We ran harmonic transition-state theory on r²SCAN+rVV10//rev-vdW-DF2 on Si2Cl6* → 2 SiCl3* on Si-terminated Mo3Si(110) with 3.0 N(CH3)2/nm² preadsorbed (slab cell with a surface area of 1.35 nm²) (remark: the same calculation in rev-vdW-DF2 missed its lab check on clean surfaces' barriers; the layer rearranges into a higher form than its reference, and a lower one may exist; no saddle was found on the path; may be too fast, as any rise to the separated fragments isn't counted) and found that its log10 of the forward rate constant in s⁻¹ (200 °C) is -1.6, its log10 of the forward rate constant in s⁻¹ (300 °C) is 0.9, its log10 of the forward rate constant in s⁻¹ (400 °C) is 2.6 and its log10 of the reaction probability per collision from the gas (300 °C, if the layer doesn't block it) is -12.2.
When a surface Ti atom (bonded to 5 O, and to Br of the adsorbate; 0.8 Å below the adsorbate-free surface's top heavy atom) beside intact adsorbed HBr on clean (101)-oriented anatase-type TiO2 surface (coverage = 0.86/nm2) is calculated with r²SCAN+rVV10 (remark: at best metastable, as a reacted form is lower), the shortest bond length Ti-O is 1.80 Å, the longest bond length Ti-O is 2.03 Å and the bond length Ti-Br (to the adsorbate) is 3.02 Å.
We ran r²SCAN on a vacancy of O next to interstitial H in Si2N2O in Cmc21 (charge +1) (remark: the H fills the vacancy) and found that its Bader charge of Si (mean over 2 atoms 1.7 Å from the defect's centre) is 2.96 e, its Bader charge of N (mean over 6 atoms 2.7 Å from the defect's centre) is -2.29 e, its Bader charge of O (mean over 2 atoms 3.3 Å from the defect's centre) is -1.64 e, its Bader charge of Si (mean over 2 atoms 3.4 Å from the defect's centre) is 3.13 e, its Bader charge of N (mean over 2 atoms 3.6 Å from the defect's centre) is -2.31 e and its Bader charge of Si (one atom 3.6 Å from the defect's centre) is 3.13 e.
We ran HSE on an As dangling bond (backed by one Al, one Ga and one In) with Se in place of the As near the interface of Al2O3 on As-terminated In0.5Ga0.5As(001) (1.1 Å into the In0.5Ga0.5As from interface 1, the upper As-terminated (001) face of In0.5Ga0.5As against Al2O3) (remark: one site in one model) and found that its net spin moment (charge state 0) is 0.00 μB, its length of the Se atom's shortest bond, to Al (charge state 0) is 2.391 Å and its intrinsic atomic orbital (IAO) charge of the Se atom (charge state 0) is -0.27 e.
When the elementary step Mo(acac)3* → Mo(CH3C(O)CC(CH3)O)(acac)2* + H* on Mo(110) with 6.8 NH nm⁻² preadsorbed (1.75 nm² cell, acac: acetylacetonate) is calculated with rev-vdW-DF2 (remark: this method missed its lab check on clean surfaces' barriers), the activation barrier from the adsorbed reactant is 0.45 eV, the energy of the transition state relative to the gas-phase reactant is -3.80 eV and the energy of the transition state less that on the clean surface, both relative to the gas is 2.39 eV.
When an additional Cl atom in a-W2C (one cell, ground-state site, nearest neighbors W at 2.38, 2.44, 2.47, 2.82, 3.04 and 3.04 Å, without ZPE correction) is calculated with RPBE on rescaled r²SCAN geometries (remark: not checked against measurements; a most stable site has a host atom moved to another place, and a lower one may have been missed; a learned potential made the glass), the solution energy at the most stable site (per atom, from Cl2 gas) is 2.11 eV.
We ran HSE06-D3(BJ)//r²SCAN+rVV10 on the etch step (*O)3Si(NH2) + H2O(g) → (*O)2Si(NH2)(OH) + *OH (H2O breaking the Si-O back bond) on OH-terminated SiO2(101) (α-cristobalite, single silanols, 4.9 OH nm⁻²) (A_cell = 1.63 nm²) (remark: not checked against measurements) and found that its adsorption energy before reaction (negative if bound) is -0.73 eV.
When t-phase ZrO2 (space group P42/nmc) with 6.25 cation% Mg and 6.25 cation% W (stress-free, Zr28Mg2W2O64 SQS supercell, one configuration) is calculated with HSE06 on r²SCAN+rVV10 geometries (remark: the same calculation in r2SCAN+rVV10 missed its lab check; the tetragonal cell is distorted, and is tetragonal only on average), the energy relative to the polar Pca21 phase is 3.2 meV per formula unit.
When the gas-phase abstraction MoH2(EtCp)2 + OH → MoH2(cyclo[C(CHCH3)CHCHCHCH])(EtCp) + H2O is calculated with ωB97X-D3(BJ), the Hirshfeld charge on the Mo in the first product is 0.36 e, the O-H distance (new bond in the second product) is 0.96 Å, the O-H Mayer bond order (new bond in the second product) is 1.00 and the Hirshfeld charge on the O in the second product is -0.33 e.
We ran r²SCAN on r²SCAN+rVV10 geometries on a C atom (bonded to H, 2 C and Ru; one of 5 alike) of intact adsorbed RuCpEt(CO)2 on bare (100) face of TiN (coverage = 0.86/nm2) and found that its Bader charge of C (ground state) is -0.14 e and its range of the initial-state C 1s shifts over the like atoms (highest less lowest) is 0.25 eV.
We ran r²SCAN on vanadium at the Al position in normal spinel Al2MgO4 and found that its local moment on the V atom (charge -1, in its PAW sphere) is 2.61 μB.
When the recoil ejection of AlF from the surface of initially bare Al(110), then modified (added F: 13.3 per nm²) (kick along the outward normal to the group AlF as a whole with ligands that it shared with its neighbours, which has 1 Al-Al, 5 Al-F and 1 F-Al bonds to the surface and whose Al lies 2.37 Å below the highest atom, 0.90 nm² cell at 0 K) is calculated with r²SCAN, the length of its Al-Al bond to the surface (before the kick) is 2.85 Å, the mean length of its Al-F bonds to the surface (before the kick) is 1.83 Å, the length of its F-Al bond to the surface (before the kick) is 1.96 Å, the Al-F bond length within the group (before the kick) is 1.77 Å, the total Bader charge of the group (before the kick) is 1.71 e and the Bader charge of the kicked Al (before the kick) is 2.56 e.